Simulation summary

r²SCAN predicts that CoRhIrPt (P4mm) has a sizes of spin moments (with spin-orbit coupling, Co) of 2.04 μB, a sizes of spin moments (with spin-orbit coupling, Rh) of 0.40 μB, a sizes of spin moments (with spin-orbit coupling, Ir) of 0.18 μB and a sizes of spin moments (with spin-orbit coupling, Pt) of 0.33 μB. r2SCAN+rVV10 gives MnAlTe4 (P2/m) a sizes of spin moments (with spin-orbit coupling, Mn) of 3.50 μB and a sizes of spin moments (with spin-orbit coupling, Te) of 0.12 μB. r²SCAN predicts that Cs4CaPu3O12 (Im-3m) has a sizes of spin moments (with spin-orbit coupling, Pu) of 1.85 μB and a net spin moment (with spin-orbit coupling) of 5.64 μB per formula unit. r²SCAN predicts that VMnIrZn (F-43m) has a sizes of spin moments (with spin-orbit coupling, V) of 1.32 μB, a sizes of spin moments (with spin-orbit coupling, Mn) of 3.44 μB, a sizes of spin moments (with spin-orbit coupling, Ir) of 0.26 μB and a net spin moment (with spin-orbit coupling) of 2.22 μB per formula unit. r2SCAN+U gives NiGa2TeO6 (C2/c) a sizes of spin moments (with spin-orbit coupling, Ni) of 1.70 μB. r²SCAN gives Hf2Mn (Cmcm) a sizes of spin moments (with spin-orbit coupling, Mn) of 3.74 μB and a net spin moment (with spin-orbit coupling) of 3.29 μB per formula unit. r²SCAN predicts that K2ScPaS4 (P2/m) has a sizes of spin moments (with spin-orbit coupling, Sc) of 0.21 μB and a sizes of spin moments (with spin-orbit coupling, Pa) of 0.98 μB. r²SCAN gives CoIr2 (Cmcm) a sizes of spin moments (with spin-orbit coupling, Co) of 1.90 μB.